DFT results

crystal, case, method, remark, peak cross-section of the O K-edge absorption (1st of 3 peaks) [Mb], peak cross-section of the O K-edge absorption (2nd of 3 peaks) [Mb], peak cross-section of the O K-edge absorption (3rd of 3 peaks) [Mb]
amorphous InGaZnO4 of low density (4.75 g/cm³), "O atom (neighbours Ga at 1.87 Å (which has 4 O), In at 2.11 Å (4 O), In at 2.12 Å (5 O); 3.29 Å from the defect) at an O vacancy (charge 0; the missing O was bonded to 3 In and 1 Ga; nearest metals In at 1.6 Å, In at 2.2 Å, In at 2.5 Å, Ga at 2.6 Å and Zn at 3.4 Å), 1 eV broadening, energy scale calibrated to ZnO's measured peak", r2SCAN with a full core hole, not checked against measurements; a learned potential made the glass, 1.02, 0.54, 0.56